Simulation summary

With HSE06 on r²SCAN+rVV10 geometries, we obtain for Mn-doped tetragonal (P42/nmc) HfO2 with Mn on 9.38% of cation sites and compensating vacancies on 4.69% of O sites (stress-free, one quasi-random Hf29Mn3O61 cell) (remark: the same calculation in r2SCAN+rVV10 missed its lab check; the polar phase is strongly distorted; the tetragonal cell is distorted, and is tetragonal only on average) an energy relative to the polar Pca21 phase of -8.9 meV per formula unit.
With r²SCAN+rVV10//rev-vdW-DF2, we obtain for Mo(N(CH3)2) adsorbed on Si-terminated Mo5Si3(110) (remark: the same calculation in rev-vdW-DF2 missed its lab check) a formation energy (against Mo(s), CH4(g), NH3(g) and H2(g)) of 1.95 eV.
With r²SCAN on HSE06 geometries, we obtain for the Cu(Zr) defect in monoclinic zirconia (charge +2, spin 3/2, about C1 symmetry, nucleus: O with 2 Zr at 2.08 to 2.11 Å and 1 O at 2.28 Å, 2.73 Å from the atom with the most spin) (remark: a lower, rearranged state exists; the ground state is unsure; in a test radical the isotropic part was over 25% off the all-electron value) an isotropic ¹⁷O hyperfine coupling a of -28.9 MHz and an axial ¹⁷O hyperfine coupling b (A∥ = a + 2b) of -35.4 MHz.
Calculations on a stack of orthorhombic Hf0.5Zr0.5O2 between TiN(111) electrodes with 5.6 more O per nm² (interface 1) with DFT-PBEsol (remark: one small model of the interface; the same calculation in HSE06 failed its lab check) yield an electron barrier from the Fermi level to the oxide's CBM of 0.09 eV.
With r²SCAN+rVV10, we obtain for the reaction CH3* + H* → CH4(g) (recombinative desorption) at two neighbouring rebonded atoms at a step's foot (Ge-CH3 and Ge-H) on otherwise Cl-covered Si(001)-(2×1) with SB steps (rebonded) (4.73 nm² cell) a C-H distance at the transition state (a bond that the reaction forms) of 1.42 Å, a Ge-C distance at the transition state (a bond that the reaction breaks) of 2.22 Å, a Ge-H distance at the transition state (a bond that the reaction breaks) of 1.91 Å and a lower bound on the transition state's imaginary frequency of 1267 cm-1.
Calculations on an O atom (neighbours Ga at 1.92 Å (which has 5 O), In at 2.10 Å (3 O), In at 2.25 Å (5 O); 2.56 Å from the defect) at an O vacancy (charge +1; the missing O was bonded to 3 In; nearest metals In at 1.7 Å, In at 2.2 Å, In at 2.3 Å, Ga at 3.1 Å and Zn at 3.4 Å) in amorphous phase of In-Ga-Zn-O with 2:3:1 cation stoichiometry with DFT (r2SCAN) (remark: not checked against measurements; a learned potential made the glass; this form is never the stable one in HSE06) yield an isotropic ¹⁷O hyperfine coupling of -71.0 MHz, a principal ¹⁷O hyperfine value (smallest in size) of -52.0 MHz, a principal ¹⁷O hyperfine value (middle in size) of -52.0 MHz and a principal ¹⁷O hyperfine value (largest in size) of -108 MHz.
With PBEsol on HSE06 geometries, we obtain for the As(Si)–V(Si) pair in 4H-silicon carbide (P6_3mc, No. 186) (4H polytype, charge -1, spin 1, on the quasi-cubic site of Si and the quasi-cubic site of Si, about C1 symmetry, nucleus: As with 4 C at 1.82 to 1.95 Å, part of the defect, 4.88 Å from the atom with the most spin) (remark: the isotropic part lacks core polarization; in a test radical the isotropic part was over 25% off the all-electron value) an isotropic ⁷⁵As hyperfine coupling a of -0.46 MHz and an axial ⁷⁵As hyperfine coupling b (A∥ = a + 2b) of 0.38 MHz.
Calculations on the etch step (*Si)2(*SiCl)SiCl + HCl(g) → (*Si)2SiCl2 + *SiHCl (HCl breaking the Si-Si dimer bond; doped with P; P in place of a subsurface Si, two bonds from the site) on Si(100)(2×1) with two Cl atoms per dimer (one on each Si) (1.18 nm² cell) with rev-vdW-DF2//r²SCAN+rVV10 (remark: not checked against measurements; a state is metallic, and so sensitive to the k-mesh) yield an adsorption energy before reaction (negative if bound) of -0.14 eV.
With DFT (r2SCAN), we obtain for a free-standing 0.63 nm diameter [110] nanowire of Cu (Fm-3m) (7 atoms per repeat, 300 K, current along the wire) (remark: not checked against measurements) a ballistic conductance (Fermi level shifted by -0.2 eV) of 4.99 G₀, a ballistic conductance (Fermi level shifted by -0.1 eV) of 5.55 G₀, a ballistic conductance (Fermi level shifted by +0.1 eV) of 6.00 G₀ and a ballistic conductance (Fermi level shifted by +0.2 eV) of 5.96 G₀.
Calculations on the gas-phase dissociative electron attachment e⁻ + MoO2(Me-amd)2 → MoO(Me-amd)2⁻ + O (Me-amd: N,N'-dimethylacetamidinato) with PBE0-D3(BJ)//ωB97X-D3(BJ) (remark: not checked against measurements) yield a thermochemical threshold energy at 0 K of 5.42 eV.
Calculations on the reaction Mo(N(CH3)2)4(NH)* → Mo(N(CH3)2)4* + NH* on Mo/N-terminated β-Mo2N(001) with rev-vdW-DF2 (remark: this method puts whole depositions too far uphill) yield a reaction energy (each species adsorbed separately) of 0.33 eV.
With RPBE-D3//r²SCAN+rVV10, we obtain for PH3 adsorbed on bare wurtzite ZnO(10-10) (coverage 0.75 per nm², intact) (remark: not checked against measurements) an adsorption energy (negative if bound) of -0.99 eV.
Calculations on the gas-phase dissociation FeCl2(CO) → FeCl(CO) + Cl with PBE0-D3(BJ)//ωB97X-D3(BJ) (remark: not checked against measurements) yield a bond dissociation energy at 0 K of 3.52 eV.
Calculations on D022 NbPd3 (I4/mmm) (r2SCAN structure) with HSE06 + Boltzmann transport with a constant mean free path (remark: the same calculation in r2SCAN missed its lab check) yield an ordinary weak-field Hall coefficient at 295 K (negative if electron-like) (field along a) of 1.83 ×10⁻¹⁰ m³/C, an ordinary weak-field Hall coefficient at 295 K (negative if electron-like) (field along c) of 1.60 ×10⁻¹⁰ m³/C and an ordinary weak-field Hall coefficient at 295 K (negative if electron-like) (averaged over directions) of 1.75 ×10⁻¹⁰ m³/C.
Calculations on the reaction cyclo[CH(Si)CHCHCHCH]* → (Cp)* + Si* on Si-terminated NiSi2(111) with RPBE//rev-vdW-DF2 (remark: not checked against measurements) yield a reaction energy (each species adsorbed separately) of -0.32 eV.
Calculations on one Zn solute atom at a top-plane substitutional site of the Rh(211) stepped surface with rev-vdW-DF2 yield a height of Zn above the clean surface's top atoms of 0.07 Å, a displacement of Zn from the lattice site of 0.07 Å, a distance from Zn to the nearest Rh of 2.66 Å, a Bader charge of Zn of 0.32 e and a largest displacement of a host atom of 0.04 Å.
With DFT (r2SCAN), we obtain for an O atom (neighbours Ga at 1.85 Å (which has 4 O), In at 2.14 Å (4 O), Zn at 2.17 Å (4 O), Zn at 2.48 Å (5 O); 1.66 Å from the defect) at an O vacancy (charge +1; the missing O was bonded to 1 In, 1 Ga and 1 Zn; nearest metals In at 1.8 Å, Ga at 2.2 Å, Zn at 2.2 Å, Zn at 2.8 Å and Ga at 3.0 Å) in a-InGaZnO4 obtained at a quenching rate of 3 K ps⁻¹ (remark: a learned potential made the glass; it may ionize in a larger cell; this form is never the stable one in HSE06) a net s spin on the atom (in its PAW sphere) of 0.008 electrons and a net p spin on the atom (in its PAW sphere) of 0.062 electrons.
With r²SCAN+rVV10, we obtain for a surface Mo atom (bonded to 14 Mo, and to N of the adsorbate; 3.3 Å below the adsorbate-free surface's top heavy atom) beside reacted NF3 (split into N (on Mo) and 3 × F (on Mo)) on half-monolayer (2×1) phase of O in triply coordinated sites on Mo(110) (coverage 0.89 per nm²) (remark: other products may be lower) a shortest bond length Mo-Mo of 2.68 Å, a longest bond length Mo-Mo of 3.23 Å and a bond length Mo-N (to the adsorbate) of 2.17 Å.
Calculations on the I1 stacking fault on (0001) in GaN (P63mc) with DFT (r2SCAN) (remark: not checked against measurements) yield a fault energy of 25.1 mJ/m² and a fault energy before relaxation of 25.4 mJ/m².
With DD-PBE0 on HSE06 geometries, we obtain for the Ge(Si)–V(O) pair in low quartz (silica) (charge +1, spin 1/2, about C1 symmetry, nucleus: Si with 4 O at 1.61 to 1.62 Å, 3.11 Å from the atom with the most spin) (remark: this charge is never the stable one; the isotropic part lacks core polarization) an isotropic ²⁹Si hyperfine coupling a of -26.0 MHz and an axial ²⁹Si hyperfine coupling b (A∥ = a + 2b) of -2.24 MHz.
Calculations on the B(Mg)–V(Mg) pair in rock-salt magnesium oxide (in its lowest form at each charge) with DFT (r2SCAN) (remark: not checked against measurements) yield a lowest principal value of the elastic dipole (positive if it expands the crystal) (charge -1, Fermi level at the valence band top) of -3.4 eV, a middle principal value of the elastic dipole (positive if it expands the crystal) (charge -1, Fermi level at the valence band top) of 0.1 eV and a highest principal value of the elastic dipole (positive if it expands the crystal) (charge -1, Fermi level at the valence band top) of 7.6 eV.
With PBEsol (partly with r²SCAN force constants) + T-matrix and Boltzmann transport, we obtain for the N(i) defect in carbon (Fd-3m, No. 227) (charge -1, no free-carrier scattering) (remark: the same calculation in r2SCAN missed its lab check on dopants that give free carriers; from a small supercell, whose images affect the defect strongly) a threshold defect concentration (lowering the lattice thermal conductivity at 300 K by 10%) of 3.1e+18 cm⁻³ and a threshold defect concentration (lowering the lattice thermal conductivity at 300 K by 50%) of 4.7e+19 cm⁻³.
With r²SCAN-D4//PBE0-D3(BJ), we obtain for the gas-phase reaction Sb(OtBu)3 + H2O → Sb(OH)(OtBu)2 + tBuOH (remark: not checked against measurements) a reaction enthalpy at 298 K of -0.3 kJ/mol.
Calculations on gaseous GaCl(NMe2)⁻ (singlet, anion of: chloro(dimethylamido)gallium) with ωB97X-D3(BJ) yield a zero-point energy of 2.223 eV.